Calculated properties

- Fr2CoF6 (Fm-3m): HSE06 theoretical minimum direct band gap 3.78 eV, theoretical E_gap with SO coupling 3.55 eV
- Nb9VO25 (niobium vanadium oxide) (I-4, no. 82): HSE06 theoretical minimum direct band gap 3.72 eV, theoretical E_gap with SO coupling 3.51 eV